Simulation summary

| formula | space group | case | functional | remark | result | measured |
|---|---|---|---|---|---|---|
| W3Mo2Si10 | No. 12 | (100) face, 8.3 Å slab | LDA (VWN) | - | D(E) averaged from about 0.2 eV below to about 0.2 eV above E_F 0.461 states/eV per atom | - |
| L10 NiFe | No. 123 | - | WC | - | D(E) averaged from about 0.2 eV below to about 0.2 eV above E_F 0.647 states/eV per atom; ⟨v_F⟩ 4.449 10⁵ m/s; spin polarisation in the vicinity of the Fermi level -41.01 %; maximum local spin moment 2.645 μB | Fe0.5Ni0.5 (alloy, Fm-3m): ordered moment 2.54 μB (single crystal, for Fe, 300 K, disordered, neutron scattering) |
| Fe3Ge | Pm-3m | (111) surface, 4.1 Å film | DFT (LDA) | - | D(E) averaged from about 0.2 eV below to about 0.2 eV above E_F 1.149 states/eV per atom; spin polarisation in the vicinity of the Fermi level -75.09 %; maximum local spin moment 2.479 μB | - |
| CSi3 | No. 160 | (11-20) face, 6.6 Å slab | DFT (LDA) | - | D(E) averaged from about 0.2 eV below to about 0.2 eV above E_F 0.332 states/eV per atom | - |
| CdAl | No. 166 | (10-10) face, 6.0 Å slab | DFT-PBE | doubtful | D(E) averaged from about 0.2 eV below to about 0.2 eV above E_F 0.492 states/eV per atom | - |
| Pd5Ni | No. 164 | - | DFT (LDA) | - | D(E) averaged from about 0.2 eV below to about 0.2 eV above E_F 1.934 states/eV per atom; spin polarisation in the vicinity of the Fermi level -35.82 %; maximum local spin moment 0.876 μB | - |
| Nb2AsP | No. 44 | - | DFT (LDA) | doubtful | D(E) averaged from about 0.2 eV below to about 0.2 eV above E_F 0.186 states/eV per atom; ⟨v_F⟩ 3.030 10⁵ m/s | - |
| HfTiSi4 | Amm2 | - | DFT-r2SCAN | - | D(E) averaged from about 0.2 eV below to about 0.2 eV above E_F 0.206 states/eV per atom | - |